Simulation summary

We ran r2SCAN+rVV10 on acetylacetone (enol) adsorbed on amorphous SiO2 with 4.1 OH per nm² (coverage 0.69 per nm², intact) (remark: this method missed its lab check; one small patch, and a learned potential made the glass; the surface is metastable, as it has a lower form) and found that its E$_{slab}$+ads − E$_{slab}$ − E$_{ads}$,free is -1.15 eV. When SiMe3F adsorbed on amorphous HfO2 with 6.7 OH per nm² (undissociated, 0.84 molecules/nm²) is calculated with rev-vdW-DF2//r2SCAN+rVV10 (remark: not checked against measurements; one small patch, and a learned potential made the glass), the E$_{slab}$+ads − E$_{slab}$ − E$_{ads}$,free is -0.70 eV. When SiMe4 adsorbed on bare Ge(100), with buckled dimers (p(2×2)) (undissociated, 0.78 molecules/nm²) is calculated with r2SCAN+rVV10 (remark: this method missed its lab check), the E$_{slab}$+ads − E$_{slab}$ − E$_{ads}$,free is -0.47 eV. We ran HSE06-D3//r2SCAN+rVV10 on Ni(EtCp)2 adsorbed on hydroxylated α-Al2O3(0001), with 15.3 bridging OH per nm² (undissociated, 0.73 molecules/nm²) (remark: not checked against measurements) and found that its E$_{slab}$+ads − E$_{slab}$ − E$_{ads}$,free is -1.11 eV. We ran rev-vdW-DF2//r2SCAN+rVV10 on dicobalt hexacarbonyl tert-butylacetylene adsorbed on amorphous Si3N4 with 4.3 NH2 and 4.3 NH per nm² (undissociated, 0.43 molecules/nm²) (remark: not checked against measurements; one small patch, and a learned potential made the glass; the surface is metastable, as it has a lower form) and found that its E$_{slab}$+ads − E$_{slab}$ − E$_{ads}$,free is -0.75 eV. We ran HSE06-D3//r2SCAN+rVV10 on trisilylamine adsorbed on Si(111), with one CH3 on each top Si atom (coverage 0.87 per nm², intact) (remark: not checked against measurements) and found that its E$_{slab}$+ads − E$_{slab}$ − E$_{ads}$,free is -0.47 eV. When Co(acac)3 adsorbed on Co/Si-terminated CoSi(100) (acac: acetylacetonate) is calculated with RPBE//rev-vdW-DF2 (remark: the same calculation in rev-vdW-DF2 missed its lab check), the chemisorption or physisorption energy (negative if bound) is 0.79 eV and the ΔE$_{f}$ [Co(s), CH$_{4}$(g), H$_{2}$O(g), H$_{2}$(g) reference] is 19.94 eV. We ran rev-vdW-DF2 on CO$_{2}$ adsorbed on the clean Co(0001) surface (undissociated, 1.19 molecules/nm²) (remark: the same calculation in r2SCAN+rVV10 missed its lab check) and found that its E$_{slab}$+ads − E$_{slab}$ − E$_{ads}$,free is -0.15 eV. When TiF4 adsorbed on bare Mo(110) (coverage 0.89 per nm², intact) is calculated with rev-vdW-DF2 (remark: the same calculation in r2SCAN+rVV10 missed its lab check), the E$_{slab}$+ads − E$_{slab}$ − E$_{ads}$,free is -1.68 eV. We ran optB88-vdW//rev-vdW-DF2 on adsorbed AlI on Al/Ir-terminated IrAl(110) (remark: the same calculation in rev-vdW-DF2 missed its lab check) and found that its chemisorption or physisorption energy (negative if bound) is -3.32 eV and its formation energy w.r.t. Al(s) + HI(g) + H$_{2}$(g) is -3.01 eV. When EtOH adsorbed on bare GaN(10-10) (coverage 1.01 per nm², intact) is calculated with RPBE-D3//r2SCAN+rVV10 (remark: not checked against measurements; at best metastable, as a reacted form is lower in r2SCAN+rVV10), the E$_{slab}$+ads − E$_{slab}$ − E$_{ads}$,free is -1.48 eV. When XeF2 adsorbed on chlorinated rutile TiO2(110), with 2.6 terminal Cl and 2.6 bridging Cl per nm² (coverage 0.87 per nm², intact) is calculated with r2SCAN+rVV10 (remark: not checked against measurements; depends on the slab's thickness; at best metastable, as a reacted form is lower in r2SCAN+rVV10), the E$_{slab}$+ads − E$_{slab}$ − E$_{ads}$,free is -1.09 eV. When Hdmap adsorbed on Cu(111) (Hdmap: 1-dimethylamino-2-propanol) is calculated with RPBE//rev-vdW-DF2 (remark: the same calculation in rev-vdW-DF2 missed its lab check), the chemisorption or physisorption energy (negative if bound) is 0.55 eV and the formation energy w.r.t. CH$_{4}$(g) + H$_{2}$O(g) + NH$_{3}$(g) + H$_{2}$(g) is 6.19 eV. When HCl on the (111) surface of iridium precovered with 7.8 chlorine atoms per nm² (surface cell area 1.03 nm²) is calculated with rev-vdW-DF2 (remark: this method missed its lab check on clean surfaces; the search may have missed a lower arrangement of the layer), the chemisorption or physisorption energy (negative if bound) is -0.22 eV. We ran RPBE-D3//r2SCAN+rVV10 on MeOH adsorbed on bare wurtzite ZnO(10-10) (undissociated, 0.75 molecules/nm²) and found that its E$_{slab}$+ads − E$_{slab}$ − E$_{ads}$,free is -1.32 eV. When AsH$_{3}$ adsorbed on the hydrogen-terminated Si$_{0.5}$Ge$_{0.5}$(100) surface with a (2×1) dimer reconstruction and a single H on each dimer atom (undissociated, 0.82 molecules/nm²) is calculated with ωB97M-V//r2SCAN+rVV10 (remark: not checked against measurements; one random arrangement of the alloy), the E$_{slab}$+ads − E$_{slab}$ − E$_{ads}$,free is -0.26 eV. We ran r2SCAN+rVV10 on hexafluoroacetylacetone (enol) adsorbed on W(110), with half a layer of O in threefold hollows (2×1) (coverage 0.88 per nm², intact) (remark: not checked against measurements) and found that its E$_{slab}$+ads − E$_{slab}$ − E$_{ads}$,free is -1.69 eV. We ran ωB97M-V//r2SCAN+rVV10 on hydroxylated monoclinic ZrO$_{2}$(-111) (4.5 bridging OH per nm²) with adsorbed SiF$_{4}$ (undissociated, 0.75 molecules/nm²) (remark: not checked against measurements; a bond of the surface opens) and found that its E$_{slab}$+ads − E$_{slab}$ − E$_{ads}$,free is -2.54 eV. When CO adsorbed on Ru(0001)-(2×2)-O with 0.25 ML O in hcp hollows (undissociated, 0.99 molecules/nm²) is calculated with rev-vdW-DF2 (remark: not checked against measurements), the E$_{slab}$+ads − E$_{slab}$ − E$_{ads}$,free is -2.02 eV. When HF on AlN(10-10) where each outermost Al holds one OH and each outermost N holds one H (undissociated, 1.08 molecules/nm²) is calculated with ωB97M-V//r2SCAN+rVV10 (remark: not checked against measurements; the surface is metastable, as it has a lower form), the E$_{slab}$+ads − E$_{slab}$ − E$_{ads}$,free is -0.67 eV. We ran RPBE//rev-vdW-DF2 on CH3NHCHCH2 adsorbed on Ni(111) (remark: the same calculation in rev-vdW-DF2 missed its lab check) and found that its chemisorption or physisorption energy (negative if bound) is -0.29 eV and its formation energy (gas-phase references: CH$_{4}$, NH$_{3}$, H$_{2}$) is 3.74 eV. We ran RPBE//rev-vdW-DF2 on the BH$_{2}$Cl/Rh(211) adsorption system (remark: the same calculation in rev-vdW-DF2 missed its lab check) and found that its chemisorption or physisorption energy (negative if bound) is -1.60 eV and its formation energy (gas-phase references: BH$_{3}$, HCl, H$_{2}$) is -2.48 eV. When SiMe3(NHSiMe3) adsorbed on TiN(111), with a full layer of O in the places of the next N, and H on one O in three (undissociated, 0.62 molecules/nm²) is calculated with vdW-DF2 (remark: not checked against measurements; an idealized termination), the E$_{slab}$+ads − E$_{slab}$ − E$_{ads}$,free is -0.89 eV. We ran vdW-DF2 on AsH$_{3}$ on the bare (010) surface of orthorhombic NiSi (Pnma, b the shortest lattice parameter) (undissociated, 0.89 molecules/nm²) (remark: not checked against measurements; the thin slab distorts; the surface is metastable, as it has a lower form; at best metastable, as a reacted form is lower in r2SCAN+rVV10) and found that its E$_{slab}$+ads − E$_{slab}$ − E$_{ads}$,free is -0.36 eV. We ran RPBE//rev-vdW-DF2 on SiH$_{2}$Br$_{2}$ adsorbed on the Si-terminated (112) surface of tetragonal WSi$_{2}$ (remark: the same calculation in rev-vdW-DF2 missed its lab check) and found that its chemisorption or physisorption energy (negative if bound) is 0.19 eV and its formation energy (gas-phase references: HBr, SiH$_{4}$, H$_{2}$) is -1.19 eV. When EtCpH adsorbed on Ni-terminated δ-Ni2Si(100) (axes b < a < c) (EtCpH: 1-ethylcyclopentadiene) is calculated with optB88-vdW//rev-vdW-DF2 (remark: the same calculation in rev-vdW-DF2 missed its lab check), the chemisorption or physisorption energy (negative if bound) is -2.19 eV and the formation energy relative to CH$_{4}$(g) and H$_{2}$(g) is 4.89 eV. We ran RPBE-D3//r2SCAN+rVV10 on NH$_{2}$ on the bare surface of amorphous InGaZnO$_{4}$ (undissociated, 0.86 molecules/nm²) (remark: not checked against measurements; the gap nearly closes, so it's sensitive to the cell and method; one small patch, and a learned potential made the glass) and found that its E$_{slab}$+ads − E$_{slab}$ − E$_{ads}$,free is -1.50 eV.